| Compound | Symmetry | System | Method | Remark | Result |
|---|---|---|---|---|---|
| monoclinic GeSiN2O (010) surface | Cc, No. 9 | thickness t = 8.5 Å | DFT (PBEsol) | - | E_surf 1.90 J/m2 |
| rhombohedral Cu4Al (10-11) surface | R-3m, No. 166 | thickness t = 4.5 Å | DFT-LDA | doubtful: it includes the strain energy of another functional's geometry | E_surf 1.61 J/m2 |
| trigonal TaNbSSe3 | P3m1, No. 156 | V_Nb (q = 0) center, 24-atom cell, μ_i = μ_i(pure element) | PBE+D3(BJ) | - | defect formation energy 4.98 eV |
| rhombohedral HfZrC2 (10-10) surface | R-3m, No. 166 | thickness t = 3.8 Å | DFT (PBE) | - | E_surf 2.72 J/m2 |
| CdZnSiO4 | I212121 | P substituting for O (site 2 of 2), 1 in 16 | PBEsol+U | - | total magnetization of the cell 1 μB; largest local spin magnetic moment μ_spin 0.330 μB |
| triclinic MnBi2Se4 | P-1, No. 2 | Bi_Mn (q = 0) center (site 1 of 2), calculated in a cell of 28 atoms | DFT (PBE) | not the ground state; doubtful: the moment doesn't fit the electron count, so bands are partly filled on this k-mesh | total magnetization of the cell 14.62 μB; largest local spin magnetic moment μ_spin 4.580 μB |
| monoclinic RuNiGe2 (100) surface | P21, No. 4 | thickness t = 4.8 Å | DFT (PBE) | - | calculated E_g 0.00 eV |
| FeB-type TiSi | Pnma | Bi substituting for Si, 6.25% Bi | DFT-LDA | - | cell length a 6.466 Å; cell parameter along the b axis 3.639 Å; c 4.974 Å; average of the 9 shortest interatomic distances from the doping site 2.709 Å; per-atom volume change ΔV/V_0 2.988 % |